DFT results

Task: estimate the r²SCAN result for Dy-doped m-ZrO2 (P21/c), 18.8 cat% Dy, with 4.69% compensating O vacancies (relaxed lattice parameters and positions (zero stress), one Zr26Dy6O61 SQS, no configurational averaging).
Answer: εr^S (static, mean) 19.3, lowest principal static dielectric constant at constant strain 17.0, middle principal static relative permittivity at fixed strain 19.9 and highest principal component of the static clamped-strain permittivity 21.0

Q: What does LAK on r2SCAN geometries give for a Zn atom (bonded to 4 O at 1.90 to 2.08 Å) in a-InGaZnO4 (cooling rate 3 K/ps) (sample 7, generated by quenching, no defect introduced) (remark: such values missed their lab check; a learned potential made the glass)?
A: The QCC C_Q for Zn-67 is -23.9 MHz.

Task: estimate the PBEsol result for HfO2 (polar orthorhombic Pca2₁) doped with Sc on 12.5% of the cation sublattice and charge-balanced by vacancies on 3.12% of O sites ((001) film, +2% biaxial strain, Hf28Sc4O62 SQS cell, single domain, axis 1 = long axis, axis 3 ∥ P (fluorite reference)) (remark: not checked against measurements).
Answer: second-order elastic constant C44 74 GPa, second-order elastic constant C55 59 GPa and second-order elastic constant C66 90 GPa

Task: estimate the r2SCAN+rVV10 result for the band of the torsion of OH bonded to Si (2 modes per cell) at the reacting site before the step O-H* + O-MoCl4* → (O)2MoCl3* + HCl (earlier: MoCl5 binds at O-H and loses Cl as HCl) on amorphous SiO2 with 4.1 OH/nm² (slab model with a cell area of 1.5 nm²) (remark: such values missed their lab check in r2SCAN+rVV10; one small patch, and a learned potential made the glass).
Answer: ω_harm (intensity-weighted mean) 435 cm-1 and harmonic freq. (deuterated, H → D) 313 cm-1

Q: What does r2SCAN+rVV10 give for F2 adsorbed on a bare NiAl(110) slab (coverage 1.08 per nm², reacted: split into 2 × F (on Al), 1 F-F bond opened)?
A: The nonlocal dispersion component of E_ads is -0.12 eV.

Q: What does r²SCAN give for an O atom (bonded to 2 In and 1 Ga; 3.46 Å from the defect) at interstitial H (charge +1; as a hydroxyl; nearest metals Ga at 2.4 Å, In at 2.4 Å, Ga at 2.6 Å, Ga at 2.6 Å and In at 2.8 Å) in amorphous In-Ga oxide (In:Ga = 2:1) (remark: such values missed their lab check; a learned potential made the glass; includes a lasting rearrangement of the glass)?
A: The C_Q(¹⁷O) is 5.25 MHz and the ηQ is 0.67.

Q: What does RPBE//rev-vdW-DF2 give for the reaction CH2C(C)CHC* → CH2CCHC* + C* on Ru(0001) precovered with 9.8 O per nm² (1.02 nm² cell) (remark: not checked against measurements; the layer rearranges into a higher form than its reference, and a lower one may exist)?
A: The surface reaction energy ΔE, each adsorbate in its own cell is 1.15 eV.

Task: estimate the r2SCAN-D4//ωB97X-D3(BJ) result for gaseous MoO(Me-amd) (name: (N,N'-dimethylacetamidinato)oxomolybdenum) (remark: not checked against measurements).
Answer: vertical IE 6.69 eV, adiabatic IP 6.46 eV and electron affinity (vertical) 0.22 eV

Q: What does r2SCAN+rVV10 give for a surface Cu atom (bonded to 9 Cu, and to Zn of the adsorbate; level with the adsorbate-free surface's top heavy atom; one of 3 alike) beside intact adsorbed ZnCl2 on Cu(111) (clean surface) (at a coverage of 1.14/nm²) (remark: at best metastable, as a reacted form is lower)?
A: The shortest Cu-Cu bond distance is 2.47 Å, the longest Cu–Cu bond length is 2.57 Å and the distance from surface Cu to the bonded Zn atom of the adsorbate is 2.48 Å.

Q: What does harmonic transition-state theory on r2SCAN+rVV10//rev-vdW-DF2 give for the reaction MoH2(EtCp)2* + O* → MoH2(EtCp)* + cyclo[C(CH2CH3)(O)CHCHCHCH]* on Mo(110) (remark: the same calculation in rev-vdW-DF2 missed its lab check on barriers; the saddle is only one stage's, and another may be higher; the barrier may be too low, as DFT didn't follow the whole path; DFT didn't follow the whole path)?
A: The log10 of the forward rate constant in s⁻¹ at 200 °C, per site at unit coverages is -9.5, the log10 of the forward rate constant in s⁻¹ at 300 °C, per site at unit coverages is -5.7, the log10 of the forward rate constant in s⁻¹ at 400 °C, per site at unit coverages is -3.0 and the base-10 logarithm of the per-site reverse rate constant in s⁻¹ at 300 °C and unit coverages is 5.5.

Q: What does r2SCAN+rVV10//rev-vdW-DF2 give for SiHCl2_ad → SiHCl_ad + Cl_ad on PtSi (011) (Si-terminated, axes b < a < c) (remark: not checked against measurements)?
A: The surface reaction energy ΔE, each adsorbate in its own cell is -0.33 eV.

Q: What does PBEsol on HSE06 geometries give for a regular Si-Si bond with added F (charge -1; 0.4 Å into the Si from the interface; nearest its centre are Si at 0.7 Å, O at 1.1 Å and O at 1.9 Å) in a stack of SiO2/Si(001) stack (structure 3) (remark: atoms' shifts narrowly missed their lab check; one small model of the interface; the passivant doesn't stay bonded at the defect; the named bond stays whole, and another breaks)?
A: The defect-induced initial-state O 1s core-level shift for one atom 3.5 Å from the defect center is -0.31 eV, the defect-induced initial-state O 1s core-level shift for one atom 3.6 Å from the defect center is -0.52 eV, the defect-induced initial-state O 1s core-level shift for one atom 3.9 Å from the defect center is -0.24 eV, the defect-induced initial-state Si 2p core-level shift for one atom 3.9 Å from the defect center is -0.49 eV, the defect-induced initial-state Si 2p core-level shift for one atom 4.2 Å from the defect center is -0.01 eV and the defect-induced initial-state Si 2p binding-energy shift for one atom 4.4 Å from the defect center (lower-valued of 2 site types at that distance) is -0.26 eV.

Task: estimate the DD-PBE0 on HSE06 geometries result for a substitutional In atom neighboring a single vacancy in c-Si (Q = -1, S = 1, symmetry ≈ D3d) (remark: such values missed their lab check; not corrected for spin contamination).
Answer: DSS 194 MHz and absolute value of the rhombic ZFS parameter E (spin-spin part) 0.00 MHz

Task: estimate the B2GP-PLYP-D3(BJ)//ωB97X-D3(BJ) result for the gas-phase dissociation c-C4HF7 → c-C4F7 + H (parent molecule: heptafluorocyclobutane) (remark: not checked against measurements).
Answer: bond dissociation energy at 0 K 4.15 eV

Q: What does ωB97M-V/C-PCM//B3LYP-D4 give for the aqueous reaction HF + H14N6Si4 (SMILES N[Si]1(N)N[SiH2]N[SiH2]N[SiH2]N1) → SiF(NH2)2(NHSiH2NHSiH2NHSiH2NH2) (un-ionized molecules at 1 M in pure water, without explicit solvation) (remark: checked against only a few measurements)?
A: The free-energy change ΔG from reactants to products at 25 °C is -56.1 kJ/mol.

Q: What does PBEsol give for Zn-Ti co-doped wurtzite AlN with 8.33% Zn and 8.33% Ti on the cation sites ((0001) film, biaxial strain ε = +3%, one quasi-random cation arrangement in an Al40Zn4Ti4N48 cell) (remark: not checked against measurements)?
A: The lattice constant a is 3.239 Å and the cell length c is 4.866 Å.